First-principles data

periclase (magnesium oxide), N–Ti complex (N_{O}–Ti_{Mg}), charge 0, spin 1/2, about C4v symmetry, nucleus: Mg with 5 O at 2.09 to 2.14 Å and 1 N at 2.12 Å, 2.91 Å from the atom with the most spin, mean of 4 alike; r²SCAN on HSE06 geometries; quadrupole coupling eQVzz/h of ²⁵Mg: -5.60 MHz; net spin on the atom (in its Voronoi cell): 0.000 electrons
Mo2C (dimolybdenum carbide) in Pbcn, No. 60, Pd diffusion by exchange with a vacancy, on the Mo site, paired with a V_Mo, axes a < c < b; r2SCAN (remark: not checked against measurements; activation energies built on it missed their lab check); migration barrier (along [001]): 2.84 eV; upper bound on the migration barrier (within the (010) plane): 2.95 eV; upper bound on the migration barrier (in all three dimensions): 2.96 eV; top of the highest hop in which the guest moves (above the lowest guest-vacancy pair): 1.94 eV
ZnF2(101), reaction Zn* + 2 F* + HCl(g) → Zn vacancy + ZnFCl(g) + HF(g) at a top Zn atom (originally bonded to 5 F), 1.32 nm² cell; HSE06-D3(BJ)//r²SCAN+rVV10 (remark: r2SCAN+rVV10 missed its lab check on which materials etch); overall reaction energy per atom removed: 2.75 eV
Ta4N3 in I4/mmm, Mn migration by the interstitial mechanism, vacancy-ordered rock-salt structure; r2SCAN (remark: not checked against measurements; the ideal crystal is unstable in this method; a lower path may be missing); migration barrier (in all three dimensions): 2.27 eV; solution energy at the highest saddle (against bulk Mn): 7.46 eV
transition state in the aqueous oxidation of the Ge-Ge bond of GeH2(GeH3)-GeH3 (a cluster model of germanium) by HO2⁻, 2 further explicit waters, etchant at 1 mol/L, one-step oxidation; at this point: 2 Ge-O bonds form, Ge-Ge breaks, O-O breaks and H transfer; B3LYP-D4/C-PCM; Ge-Ge distance (bond to the leaving group): 2.578 Å; magnitude of the imaginary frequency: 499 cm-1; Ge-O distance (forming bond): 2.122 Å; angle between the forming bond and the bond to the leaving group: 58 degrees
GaP (gallium phosphide) in F-43m, No. 216, primary knock-on gallium atom, individual trajectory, 144-atom cell, T = 0 K, struck atom bound to 4 P atoms and given 18.8 eV of kinetic energy, directed about 3° from [100] and 53° from the direction of a bonding partner, P atom 4.2 Å forward along the recoil axis at a lateral offset of 1.8 Å; r²SCAN molecular dynamics; potential energy over the perfect crystal's (at 59.41 fs): 10.50 eV; potential energy over the perfect crystal's (at 86.4 fs): 12.35 eV; potential energy over the perfect crystal's (at 132.57 fs): 13.61 eV; potential energy over the perfect crystal's (at 194.89 fs): 13.65 eV; potential energy over the perfect crystal's (at 294.03 fs): 12.53 eV; potential energy over the perfect crystal's (at 434.9 fs): 11.13 eV
amorphous In-Ga-Zn oxide (In:Ga:Zn = 3:2:1), In atom (bonded to 6 O; 2.57 Å from the defect) at interstitial H (charge +1; as a hydroxyl; nearest metals Zn at 2.4 Å, In at 2.6 Å, Zn at 2.8 Å, Ga at 3.2 Å and Ga at 3.4 Å); LAK on r²SCAN geometries (remark: such values missed their lab check, which had only other elements; a learned potential made the glass); quadrupole coupling C_Q of ¹¹⁵In: 119 MHz
monoclinic zirconia, Zr-site Ni, charge -2, spin 1, about C1 symmetry, nucleus: O with 3 Zr at 2.10 to 2.22 Å and 1 Ni at 2.27 Å, 2.27 Å from the atom with the most spin; PBEsol on HSE06 geometries; isotropic ¹⁷O hyperfine coupling a: -12.0 MHz; axial ¹⁷O hyperfine coupling b (A∥ = a + 2b): -3.99 MHz; quadrupole coupling eQVzz/h of ¹⁷O: -0.86 MHz; net spin on the atom (in its Voronoi cell): 0.043 electrons